Simulation summary

rev-vdW-DF2 on r2SCAN+rVV10 geometries gives one H2 molecule in non-crystalline Ga<sub>2</sub>O<sub>3</sub> (deepest energy well in a single cell, centered 2.35 Å from the closest atom of the undisturbed matrix, with a closest contact of 2.37 Å between H and Ga) (remark: not checked against measurements; a learned potential made the glass; bonds of the glass change; for the intact gas, which may also react with the glass) an incorporation energy relative to the isolated gas species (negative if bound) of 0.27 eV.
r2SCAN+rVV10 on rescaled r2SCAN geometries gives the chlorine interstitial (Cl<sub>i</sub>) in Al<sub>3</sub>Ru<sub>2</sub> [#139] (most favorable position, Cl surrounded by 2 Al and 4 Ru atoms, with respect to Cl in gaseous Cl<sub>2</sub>) (remark: not checked against measurements) a solution energy without ZPE correction of 4.08 eV and a heat of solution with the ZPE correction calculated in r2SCAN of 4.13 eV.
rev-vdW-DF2 on r2SCAN+rVV10 geometries gives one H2 molecule in non-crystalline SiO<sub>2</sub> with 1 mol of OH per 6 mol of Si (simulation cell Si<sub>36</sub>O<sub>75</sub>H<sub>6</sub>) (deepest energy well in a single cell, centered 2.94 Å from the closest atom of the undisturbed matrix, with a closest contact of 2.71 Å between H and O) (remark: not checked against measurements; the glass is a bond-switching model) an incorporation energy relative to the isolated gas species (negative if bound) of -0.12 eV.
DFT (r2SCAN) predicts that an extra Mo atom in fluorosilicate glass (SiOF) with 7% F (charge +2, Fermi level at mid-gap, mean over cells' lowest sites) (remark: not checked against measurements; the glass is a bond-switching model) has a solution energy relative to bulk Mo of 5.33 eV and a solution energy relative to a free Mo atom of -0.28 eV.
RPBE on r2SCAN geometries predicts that an Ag dopant on a N site in ZrN [#225] (Δμi ≤ 0 and vacancy E_f ≥ 0 as the only bounds on the rich limits, no limits from other compounds) (remark: not checked against measurements) has a defect formation energy of dissolved Ag, Zr-rich chemical potentials, bulk Ag reference of 4.75 eV and a defect formation energy of dissolved Ag, N-rich chemical potentials, bulk Ag reference of 6.72 eV.
DFT (r2SCAN) gives molybdenum interstitial in amorphous GeO<sub>2</sub> (charge state +1, E<sub>F</sub> at midgap, averaged over the lowest-energy site of each cell) (remark: not checked against measurements; a learned potential made the glass) a solution energy relative to bulk Mo of -0.80 eV and a solution energy relative to a free Mo atom of -6.42 eV.
r2SCAN+rVV10 gives one CH4 molecule in carbon-doped oxide (SiCOH) with one CH3 for every three Si (amorphous Si<sub>30</sub>C<sub>10</sub>O<sub>55</sub>H<sub>30</sub> model) (lowest-energy site in one cell, centered 2.55 Å from the nearest atom of the pristine glass, shortest H–H contact 2.41 Å) (remark: not checked against measurements; the glass is a bond-switching model) an incorporation energy relative to the isolated gas species (negative if bound) of -0.28 eV and a ZPE correction to E<sub>sol</sub> of 0.04 eV.
r2SCAN+rVV10 predicts that one He atom in a-BN with sp² hybridization (deepest energy well in a single cell, centered 3.14 Å from the closest atom of the undisturbed matrix, with a closest contact of 3.14 Å between He and B) (remark: not checked against measurements; the glass is a bond-switching model) has an incorporation energy relative to the isolated gas species (negative if bound) of -0.05 eV and a ZPE correction to E<sub>sol</sub> of 0.02 eV.